1. monoclinic AgSbS2 in C2/c, neutral antimony monovacancy: r2SCAN+rVV10 vacancy-induced change in total magnetic moment 0.84 μB
2. orthorhombic KCuO in Cmcm, neutral oxygen monovacancy: r²SCAN vacancy-induced change in total magnetic moment 0.00 μB
3. monoclinic YHf3N4 in C2/m, neutral nitrogen monovacancy: r²SCAN vacancy-induced change in total magnetic moment 0.00 μB
4. Cd2ZnS3 in Cc, neutral Cd vacancy: r2SCAN+rVV10 vacancy-induced change in total magnetic moment 0.00 μB
5. Li4Ni2Si3O10 in C2/c, neutral O vacancy: r2SCAN+U vacancy-induced change in total magnetic moment 0.00 μB
6. double perovskite Sr2CaIrO6, neutral oxygen monovacancy: r²SCAN vacancy-induced change in total magnetic moment 1.06 μB
7. KVN2 in Pbca, neutral N vacancy: r²SCAN vacancy-induced change in total magnetic moment 0.00 μB
8. rhombohedral Pb3CdSe4 in R-3m, neutral selenium monovacancy: r2SCAN+rVV10 vacancy-induced change in total magnetic moment 0.00 μB
9. Nd4ZrN5 in I4, neutral N vacancy: r²SCAN (remark: 4f moments left out) vacancy-induced change in total magnetic moment 0.00 μB
10. monoclinic AgCd2GaSe2S2 in Cm, neutral cadmium monovacancy: r2SCAN+rVV10 vacancy-induced change in total magnetic moment 0.33 μB
11. Ba2CoMoO6 in Fm-3m, neutral O vacancy: r²SCAN vacancy-induced change in total magnetic moment 0.00 μB
12. cubic ScRh2Tl in Fm-3m, neutral rhodium monovacancy: r²SCAN vacancy-induced change in total magnetic moment 0.00 μB
13. sodalite-type Ca4Al6O12Te, neutral aluminum monovacancy: r²SCAN vacancy-induced change in total magnetic moment 1 μB
14. orthorhombic Y2IrO6 in P212121, neutral oxygen monovacancy: r²SCAN vacancy-induced change in total magnetic moment 0.11 μB
15. tetragonal AgMg2AlTe4 in I-42m, neutral tellurium monovacancy: r2SCAN+rVV10 vacancy-induced change in total magnetic moment 0.00 μB
16. CdZn4Se5 in I-4m2, neutral Zn vacancy: r2SCAN+rVV10 vacancy-induced change in total magnetic moment 0.00 μB
17. trigonal MgBe2N2 in P-3m1, neutral magnesium monovacancy: r²SCAN vacancy-induced change in total magnetic moment 0.00 μB
18. monoclinic La3Ag8Al3 in C2/m, neutral lanthanum monovacancy: r²SCAN vacancy-induced change in total magnetic moment 0.00 μB
19. orthorhombic LiInSiO4 in Pnma, neutral oxygen monovacancy: r²SCAN vacancy-induced change in total magnetic moment 0.00 μB
20. orthorhombic Ti4GeN2 in Cmcm, neutral nitrogen monovacancy: r²SCAN vacancy-induced change in total magnetic moment 0.00 μB
21. orthorhombic Ba2La2Se5 in Cmce, neutral lanthanum monovacancy: r²SCAN vacancy-induced change in total magnetic moment 1 μB
22. orthorhombic SbAsSe3 in Pnma, neutral antimony monovacancy: r2SCAN+rVV10 vacancy-induced change in total magnetic moment 0.00 μB
23. monoclinic Cu2CdSiSe2S2 in C2, neutral sulfur monovacancy: r²SCAN vacancy-induced change in total magnetic moment 0.00 μB
24. rhombohedral CdIn4P4Se in R3m, neutral selenium monovacancy: r2SCAN+rVV10 vacancy-induced change in total magnetic moment 0.00 μB